Simulation summary

DFT (PBEsol) run on rhombohedral Fe3Ge2 (R-3m), (10-11)-oriented surface, 4.2 Å thin film finished: surface energy = 1.70 J/m2
DFT (PBEsol) run on Ti5Au2Al (I4/mmm), (100) surface, 6.0 Å film finished: surface energy = 1.93 J/m2
r²SCAN+rVV10 run on tetragonal Ti2TaCo3 (P4/mmm), (101)-oriented surface, 8.2 Å thin film finished: surface energy = 2.87 J/m2
DFT (PBEsol) run on Fr2KYBr6 (Fm-3m), (110) surface, 16.5 Å film finished: surface energy = 0.11 J/m2
HSE06 hybrid DFT run on rhombohedral BaSrPtGe (R3m), (11-20)-oriented surface, 8.8 Å thin film (remark: doubtful: it includes the strain energy of another functional's geometry) finished: surface energy = 0.59 J/m2
GAM run on SrPd2In (P63/mmc), (11-20) surface, 9.2 Å film (remark: doubtful: it includes the strain energy of another functional's geometry) finished: surface energy = 0.62 J/m2
vdW-DF-cx run on orthorhombic Sc6Ru5Co (Immm), (001)-oriented surface, 20.0 Å thin film (remark: doubtful: it includes the strain energy of another functional's geometry) finished: surface energy = 2.31 J/m2
DFT (PBEsol) run on tetragonal Nb4WSi3 (I4/mcm), (101)-oriented surface, 11.2 Å thin film finished: surface energy = 2.55 J/m2